| formula | symmetry | functional | result |
|---|---|---|---|
| NbW5B3 | Ima2 | r2SCAN+rVV10, with independent particles | 248 nm k value of the film 2.64; 248 nm refractive index (RI) of the film 2.68 |
| MgNbB$_4$ | Pmmm | isotropic Eliashberg theory in r2SCAN | T$_c$ from the isotropic Eliashberg equations using r2SCAN with any SOC correction applied 0.0 K |
| Mg$_4$Cd$_2$SeS$_5$ | P3m1 | r2SCAN | V/N 24.1 Å^3/atom |
| CrC$_2$O$_4$F$_6$ | R-3m | r2SCAN+rVV10 | formation energy from the elements -1.79 eV atom⁻¹ |
| MnFe2O5 | Cc | r2SCAN+U | magnetization M 0.00 Bohr magnetons per atom |
| Ba$_4$In$_8$AsP$_7$ | P3m1 | r2SCAN+rVV10 | V/N 28.0 Å^3/atom |
| MgAu$_2$O$_4$ | I4$_1$/a | r2SCANh | formation energy from the elements -0.92 eV atom⁻¹ |
| Ti$_2$Nb$_2$In | I4/mmm | r2SCAN | formation energy ΔE$_{cp}$ relative to the most competing phases -8 meV/atom; N(E$_F$) 0.90 per eV per atom |